Calculated properties

1. bare (111) slab of bixbyite-phase In$_{2}$O$_{3}$, Si atom (in Cl2HSi; bonded to H and 2 Cl, and to O of the surface) of reacted SiHCl3 (split into Cl2HSi (on O) and Cl (on In)), 0.56 nm⁻² coverage: r2SCAN ΔSCF on r2SCAN+rVV10 geometries (remark: not checked against measurements; other products may be lower) Si 2p3/2 core-level binding energy shift ΔE$_{B}$ referenced to Si coordinated by H and 3 Cl in the free SiHCl$_{3}$ molecule -1.28 eV, initial-state contribution to the Si 2p3/2 core-level shift relative to Si bonded to H and 3 Cl in gaseous SiHCl$_{3}$ -0.19 eV, core-hole screening (final-state) term of the Si 2p3/2 shift relative to Si bonded to H and 3 Cl in gaseous SiHCl$_{3}$ -1.09 eV